First-principles data

compound  theory  remark  distance to the nearest W atom (at the easiest hop's saddle) [Å]  height above the clean surface's outermost atom (at the easiest hop's saddle) [Å]  Bader charge (at the easiest hop's saddle) [e]  magnitude of its Hirshfeld spin moment (at the easiest hop's saddle) [μB]
isolated Mo adatom on W(110) whose top layer contains Ge at a fraction of 1/4  r²SCAN+rVV10  the added element's arrangement is assumed  2.30  1.43  0.09  0.47